Calculated properties

GGA-PBEsol gives MgZn₃O₄ (P3m1, trigonal) a cell length a of 3.246 Å, a unit cell dimension c of 10.35 Å, a D_calc of 5.001 g/cc and an avg. NN distance r_NN of 1.970 Å.
GGA-PBE predicts that GeSi₂O₆ (C2, monoclinic) (+1.5% [100]/[010] shear strain) has an E(ε) − E(0) of 0.274 meV/atom and a τ of 0.432 GPa.
GFN1-xTB (tight binding) predicts that B8N7As (Fmm2) (remark: doubtful) has a hole conductivity effective mass (directional harmonic mean) of 0.669 m_e.
GGA-PBEsol gives CdZn₃ (Pmm2, orthorhombic) (uniaxial ε_[010] = +1.6%, ε_⊥ = 0) (remark: doubtful: it relaxed to a cell whose proportions differ from the given one's by over 8%) a density of states within about 0.2 eV of the Fermi energy of 0.231 states/eV per atom, a mean magnitude of the group velocity on the Fermi surface of 9.838 10⁵ m/s, an E(ε) − E(0) of 1.237 meV/atom and a uniaxial stress (+ tensile, − compressive) of 1.286 GPa.
r2SCAN meta-GGA gives W₃MoO₁₂ (I4mm, tetragonal) (uniaxial [110] strain of -2.4%) (remark: doubtful) a hole conductivity effective mass (directional harmonic mean) of 1.581 m_e.
GGA-PBE predicts that Sn3Ge3N8 (P-6) (+2% biaxial strain in the (0001) plane) (remark: doubtful: the gap is so narrow that the bands may be inverted) has an effective mass of electrons of 0.12 m_e.
PET-OMAD-S (machine-learned potential) predicts that BaPbTi₂O₆ (P4/mmm, tetragonal) (at p = 15 GPa) has an atomic volume of 11.4 Å³/atom.
MACE-MPA-0 (machine-learned potential) gives K2OsBr6 (Fm-3m) (remark: without LO-TO splitting) a top zone-centre optical mode of 202 cm^-1.